Calculated properties

HSE06 gives a-InGaZnO₄:H_i (168-atom model no. 4, EF = E_CBM, chemical potential from ½H₂) (remark: a learned potential made the glass; not checked against measurements; includes a lasting rearrangement of the glass) a lowest formation energy over all sites for a hydroxyl next to two trapped electrons at charge -1 of 0.09 eV.